| crystal | space group | system | functional | remark | result |
|---|---|---|---|---|---|
| β-silicon nitride | P63/m, no. 176 | hydrogen interstitial neighboring a titanium atom occupying a silicon lattice site, net spin moment: 1 μB for charge -2, 0 μB for charge -3, metastable defect configuration for charge -2 | r²SCAN | the pair isn't bound at some charges; this method missed its lab check | (2−/3−) triple acceptor level above the valence band 4.60 eV; (2−/3−) triple acceptor level below the conduction band 0.39 eV |
| quartz-type germania | - | gadolinium atom occupying a germanium lattice site | r2SCAN with HSE06 band edges + a polaron self-interaction correction | the host's gap may be too narrow; the carriers probably lie mostly on the host's atoms; this method missed its lab check; 4f levels left out | (0/−) acceptor level above the valence band 2.43 eV; (0/−) acceptor level below the conduction band 3.06 eV |
| wurtzite aluminum nitride | P63mc, no. 186 | silicon atom occupying an aluminum lattice site neighboring a sulfur atom occupying a nitrogen lattice site, most stable geometry for each charge state | HSE06 | the pair may not be bound; not checked against measurements | (2+/+) double donor level above the valence band 4.17 eV; pressure dependence of the (+2/+1) level above E_V, d(E_T − E_V)/dP 8 meV/GPa; d[E_C − ε(+2/+1)]/dP 36 meV/GPa |
| Ni adatom on freestanding monolayer 2H-WS2 under 2% biaxial tensile strain | - | - | HSE06 | such values missed their lab check | (+/0) donor level above the valence band 0.71 eV; (+/0) donor level below the conduction band 1.17 eV; vacuum-aligned ε(+1/0) -5.32 eV |
| additional rhodium atom in an amorphous Si-rich SiN:H matrix with 13 atomic percent hydrogen | - | lowest-energy site per supercell, averaged over supercells | r²SCAN | not checked against measurements; the glass is a bond-switching model; a charge between them is left out, as it didn't stay on the guest; inside a band | (3+/+) transition level above the valence band -0.43 eV |
| 4H-SiC | P63mc | vanadium (V, which isn't a vacancy) on Si's site next to a vacancy of C, on the hexagonal site of C and the quasi-cubic site of Si, net spin 1 μB at charge +2 and 2 μB at charge +1, in a metastable form at charge +1 | HSE06 | - | (2+/+) double donor level above the valence band 0.41 eV; (2+/+) double donor level below the conduction band 2.73 eV |
| BiSbTe3 | P2/m, no. 10 | barium atom occupying a bismuth lattice site, alloy with ordered site occupancies | DD-RSH-CAM + a hydrogenic model with r2SCAN's band mass | an unsure finite-size correction; spin-orbit coupling matters here, and is left out; this method missed its lab check | (0/−) acceptor level above the valence band 0.00 eV; (0/−) acceptor level below the conduction band 0.47 eV |
| α-bismuth(III) selenide | - | boron atom occupying a selenium lattice site, Wyckoff 3a site, 6-fold coordinated by Bi, mean neighbour distance 3.07 Å | HSE06 | spin-orbit coupling matters here, and is left out; an unsure finite-size correction; this method missed its lab check | (5+/3+) transition level above the valence band 0.55 eV; (5+/3+) transition level below the conduction band 0.29 eV |
| ordered Mg0.25Zn0.75Se | P-43m, no. 215 | platinum atom occupying a zinc lattice site, alloy with ordered site occupancies | r2SCAN with HSE06 band edges | spin-orbit coupling matters here, and is left out; less sure for a partly filled d or f shell; the host's gap may be too narrow | (+/0) donor level above the valence band 0.82 eV; (+/0) donor level below the conduction band 1.82 eV; (0/−) acceptor level above the valence band 1.65 eV; (0/−) acceptor level below the conduction band 0.99 eV |
| alpha-gallium(III) nitride | - | iron atom occupying a gallium lattice site neighboring a beryllium atom occupying a gallium lattice site, most stable geometry for each charge state | HSE06 | its two charges lie on unlike sites or axes; not checked against measurements | (0/−) acceptor level above the valence band 0.66 eV; pressure dependence of the (0/-1) level above E_V, d(E_T − E_V)/dP -13 meV/GPa; d[E_C − ε(0/-1)]/dP 51 meV/GPa |
| Al7BN8 | Cm, no. 8 | gadolinium atom occupying an aluminum lattice site, alloy with ordered site occupancy, 4b crystallographic site with 4 adjacent nitrogen atoms, 1.90 Å away on average | r2SCAN with HSE06 band edges | a charge may not be stable; the carriers may be the host's own; the host's gap may be too narrow; 4f levels left out | (−/2−) double acceptor level above the valence band 4.86 eV; (−/2−) double acceptor level below the conduction band 0.23 eV |
| zinc-blende boron nitride | - | magnesium atom occupying a boron lattice site neighboring a magnesium atom occupying a boron lattice site, most stable geometry for each charge state | r²SCAN | the pair may not be bound; not checked against measurements | (−/2−) double acceptor level above the valence band 1.45 eV; pressure dependence of the (-1/-2) level above E_V, d(E_T − E_V)/dP 4 meV/GPa; d[E_C − ε(-1/-2)]/dP -1 meV/GPa |
| CH occupying one Se site in an unsupported 1T-phase SnSe2 monolayer | - | - | r2SCAN+rVV10 + spin-orbit coupling | such values missed their lab check | (2+/+) double donor level above the valence band -0.51 eV; (2+/+) double donor level below the conduction band 1.59 eV; vacuum-aligned ε(+2/+1) -6.81 eV; (+/−) transition level above the valence band 0.42 eV; (+/−) transition level below the conduction band 0.65 eV; vacuum-aligned ε(+1/-1) -5.87 eV |
| HfZrO4 | Pc | Ta on Hf's site next to interstitial H, net spin 0 μB at charge -2 and 1 μB at charge -3 | HSE06 | - | (2−/3−) triple acceptor level above the valence band 5.15 eV; (2−/3−) triple acceptor level below the conduction band 0.47 eV |
| ferroelectric lithium tantalate | R3c, no. 161 | beryllium atom occupying a tantalum lattice site | G0W0@r2SCAN + r2SCAN relaxation energies | the carriers may be the host's own; a charge may not be stable; the host's gap is unsure; the carriers probably lie mostly on the host's atoms; a doubtful quasiparticle; not converged with the cell's size; not checked against measurements | (3+/2+) triple donor level above the valence band 0.31 eV |
| trigonal LN | - | silver atom occupying a niobium lattice site | HSE06 | less sure for a partly filled d or f shell; a charge may not be stable; the carriers may be the host's own; the host's gap is unsure | (5+/4+) transition level above the valence band 0.50 eV; (5+/4+) transition level below the conduction band 4.63 eV |
| cubic yttria | Ia-3, no. 206 | nitrogen atom occupying an oxygen lattice site neighboring a germanium atom occupying an yttrium lattice site, most stable geometry for each charge state | r²SCAN | not checked against measurements | (+/0) donor level above the valence band 1.39 eV; pressure dependence of the (+1/0) level above E_V, d(E_T − E_V)/dP -6 meV/GPa; d[E_C − ε(+1/0)]/dP 33 meV/GPa |
| cubic indium(III) oxide | - | nitrogen interstitial, net spin moment: 1 μB for charge +4, 0 μB for charge +3, metastable defect configuration for charge +3 | HSE06 | the same atoms are lower as another defect; the host itself traps this carrier about as well | (4+/3+) transition level above the valence band 0.39 eV; (4+/3+) transition level below the conduction band 2.21 eV |
| tetragonal PTO | - | platinum atom occupying a lead lattice site | HSE06 | spin-orbit coupling matters here, and is left out; less sure for a partly filled d or f shell; the host's gap is unsure | (+/0) donor level above the valence band 0.22 eV; (+/0) donor level below the conduction band 2.89 eV |
| wurtzite beryllia | - | bismuth atom occupying a beryllium lattice site | HSE06 | spin-orbit coupling matters here, and is left out; the host's gap may be too narrow | (0/−) acceptor level above the valence band 6.72 eV; (0/−) acceptor level below the conduction band 2.85 eV |
| rhodium interstitial in amorphous Ga2O3 | - | lowest-energy site per supercell, averaged over supercells | r2SCAN+rVV10 on r2SCAN geometries | not checked against measurements; a learned potential made the glass; charge or spin leaves the guest in some cells; inside a band | (0/−) acceptor level above the valence band 2.73 eV |
| Zn2SnO4 | P4122 | Al on Sn's site | r2SCAN with HSE06 band edges | may be too deep; the host's gap may be too narrow; the carriers probably lie mostly on the host's atoms; this method missed its lab check | (0/−) acceptor level above the valence band 1.26 eV; (0/−) acceptor level below the conduction band 2.01 eV |
| rutile magnesium fluoride | - | bismuth atom occupying a magnesium lattice site | DD-RSH-CAM | spin-orbit coupling matters here, and is left out; the host's gap may be too wide | (+/0) donor level above the valence band 10.01 eV; (+/0) donor level below the conduction band 4.21 eV; (0/−) acceptor level above the valence band 11.24 eV; (0/−) acceptor level below the conduction band 2.97 eV; (3−/4−) transition level above the valence band 13.10 eV; (3−/4−) transition level below the conduction band 1.12 eV |
| α-quartz silicon dioxide | P3221, no. 154 | phosphorus atom occupying a silicon lattice site neighboring a boron atom occupying a silicon lattice site, net spin moment: 1 μB for charge +1, 0 μB for charge 0, metastable defect configuration for charge 0 | HISS | this method missed its lab check | (+/0) donor level above the valence band 1.28 eV; (+/0) donor level below the conduction band 7.69 eV |
| Nb substituting for Se in free-standing monolayer 2H-MoSe2 | - | - | r2SCAN+rVV10 | such values missed their lab check | (+/0) donor level above the valence band 0.72 eV; (+/0) donor level below the conduction band 0.85 eV; vacuum-aligned ε(+1/0) -4.86 eV; (0/−) acceptor level above the valence band 1.67 eV; (0/−) acceptor level below the conduction band -0.10 eV; vacuum-aligned ε(0/-1) -3.91 eV |
| silicon carbodiimide nitride | Aea2, no. 41 | yttrium atom occupying a carbon lattice site | r2SCAN with HSE06 band edges | less sure for a partly filled d or f shell; the host's gap may be too narrow; this method missed its lab check | (0/−) acceptor level above the valence band 2.74 eV; (0/−) acceptor level below the conduction band 3.04 eV |
| m-hafnia | - | aluminum atom occupying a hafnium lattice site neighboring an aluminum atom occupying a hafnium lattice site, overall spin moment 2 μB when the defect charge is +2, 1 μB when it is +1 | HSE06 | the same atoms are lower as another defect; the host itself traps this carrier about as well | (2+/+) double donor level above the valence band 0.37 eV; (2+/+) double donor level below the conduction band 5.35 eV |
| MgO | Fm-3m | F on O's site next to Sc on Mg's site, in its lowest form at each charge | r²SCAN | the spin is unsure; not checked against measurements | (+/0) donor level above the valence band 5.52 eV; pressure dependence of the (+1/0) level above E_V, d(E_T − E_V)/dP 30 meV/GPa; d[E_C − ε(+1/0)]/dP 31 meV/GPa |
| diamond cubic silicon | Fd-3m, no. 227 | chromium interstitial neighboring a substitutional indium atom, most stable geometry for each charge state | HSE06 | - | (+/0) donor level above the valence band 0.35 eV; pressure dependence of the (+1/0) level above E_V, d(E_T − E_V)/dP 2 meV/GPa; d[E_C − ε(+1/0)]/dP -20 meV/GPa |
| ZnTe | F-43m | Er on Zn's site | HSE06 | the carriers may be the host's own; spin-orbit coupling matters here, and is left out; this method missed its lab check; 4f levels left out | (+/−) transition level above the valence band 2.11 eV; (+/−) transition level below the conduction band 0.22 eV |
| C | Fd-3m | Al on C's site next to Be on C's site, in its lowest form at each charge | DD-r2SCAN | - | (0/−) acceptor level above the valence band 1.40 eV; pressure dependence of the (0/-1) level above E_V, d(E_T − E_V)/dP 3 meV/GPa; d[E_C − ε(0/-1)]/dP 3 meV/GPa |
| IGZO | P2/m, no. 10 | gallium vacancy neighboring a hafnium atom occupying an indium lattice site, ordered cations, on the In site with 6 O neighbours (mean 2.19 Å), spin 0 μB at q = +2 and 1 μB at q = +1, metastable configuration at q = +2 and +1 | r²SCAN | the same atoms are lower as another defect; the spin is unsure; may be a broken-symmetry spin state; this method missed its lab check | (2+/+) double donor level above the valence band 0.16 eV; (2+/+) double donor level below the conduction band 1.63 eV |